Computed values

Formula; Space group; Theory; Theoretical absorption edge offset above Eg [eV]; Absorption threshold for vertical transitions at α = 10 μm⁻¹ [eV]; Optical absorption coefficient for vertical transitions at a wavelength of 589 nm [per μm]; Ideal PCE at 0.5 μm absorber thickness (direct transitions only) [%]
brackebuschite (Pb2MnV2O8(OH)); -; r2SCAN+U shifted to the HSE06 gap; 0.73; 4.57; 0.00; 2.5
ScSeBr; Pmmn; r2SCAN+rVV10 shifted to the HSE06 gap; 0.45; 3.19; 0.00; 5.8
TaOBr2; C2/m, no. 12; r2SCAN+rVV10 shifted to the HSE06 gap; 0.38; 3.55; 0.47; 8.3
CaPu4O12; C2/m, no. 12; r2SCAN shifted to the HSE06 gap; 0.01; 2.17; 0.00; 20.0